DFT results

formula & space group & theory & result & measured \\
\hline
PCl$_{5}$ & P-43m & r²SCAN+D4 & net spin moment 0.00 μB per atom & - \\
Tl2TeBr6 & Fm-3m & r²SCAN+rVV10 & density ρ 5.77 g/cm3; formation energy with respect to competing phases 15 meV/atom; cohesive energy of the solid 2.44 eV/atom & - \\
LuCd$_{2}$TaO$_{6}$ & P2$_{1}$/c & HSE & calculated smallest direct gap 4.07 eV; density ρ 8.93 g/cm3; formation energy with respect to competing phases 22 meV/atom & - \\
LuAcCl$_{6}$ & P3 & r²SCAN+rVV10 & density ρ 4.78 g/cm3; formation energy with respect to competing phases 79 meV/atom; cohesive energy of the solid 4.75 eV/atom & - \\
K$_{4}$TiMn$_{2}$As$_{4}$ & P-42c & r²SCAN+rVV10 & largest atomic magnetic moment 4.17 μ_B; μ_0M_s 0.00 T; FM stabilisation energy against the most favourable competing order -174 meV per magnetic atom & - \\
K2PdBrF3 & Amm2 & DD-r²SCANH with spin-orbit coupling & minimum direct energy gap less the fundamental gap with the dielectric-dependent hybrid DD-r²SCANH 0.02 eV & - \\
NaCu$_{2}$Mo$_{2}$Cl$_{9}$ & P-6 & r²SCAN & calculated VBM–CBM gap 1.91 eV & - \\
LaPd$_{3}$O & P4/nmm & r²SCAN & cell volume per atom 17.9 Å3/atom & - \\
InBr & P-3m1 & r²SCAN+rVV10 & ΔH$_{f}$ -0.63 eV/atom & InBr (Cmcm): formation enthalpy -175.3 kJ/mol (298 K) \\
Na$_{2}$Mg$_{3}$Pb$_{2}$ & Ibam & r²SCAN & cell volume per atom 26.2 Å3/atom & - \\
MgIn$_{3}$ & Pm-3m & r²SCAN & ΔH$_{f}$ -0.07 eV/atom & - \\
V2Be3Si & Cmcm & PET-OMAD, quasi-harmonic to first order (on a structure that the potential relaxed and DFT didn't) & average linear thermal expansion coefficient at room temperature (machine-learning potential) 9.3 10⁻⁶/K; average coefficient of linear thermal expansion between 300 and 1000 K from a machine-learned interatomic potential 11.4 10⁻⁶/K; average Grüneisen parameter at room temperature from a machine-learning potential 1.47; lattice thermal expansion coefficient (1/a)(da/dT) at room temperature with an ML potential 10.4 10⁻⁶/K; linear thermal expansion coefficient along the b axis at room temperature from a machine-learned potential 8.3 10⁻⁶/K; thermal expansion coefficient along the c axis at room temperature from a machine-learned potential 9.3 10⁻⁶/K & - \\
FeHPO$_{3}$ & C2/m & r²SCAN+U & calculated smallest direct gap 2.82 eV & - \\
Tl3Y2Br9 & P-3m1 & r²SCAN+rVV10 & density ρ 5.25 g/cm3; formation energy with respect to competing phases 79 meV/atom; cohesive energy of the solid 3.66 eV/atom & - \\
SrSiS$_{3}$ & P2$_{1}$/c & HSE & calculated VBM–CBM gap 4.16 eV & - \\
K$_{4}$PtTe$_{2}$ & R-3m & r²SCAN+rVV10 & ΔH$_{f}$ -0.93 eV/atom & - \\